DFT results

CrF3(01-12) at its fivefold site, top Cr atom (originally bonded to 5 F) carrying 1 Me2amd (the surface has 1 F fewer; Me2amd = N,N'-dimethylacetamidinate), 1.27 nm² cell
functional: r2SCAN+rVV10
Bader atomic charge of Cr: 2.01 e
total ligand charge from Bader analysis: -0.29 e
Cr atom outward displacement: 0.15 Å
minimum bond length of the Cr atom to the surface: 1.89 Å
no. of Cr-surface bonds left: 5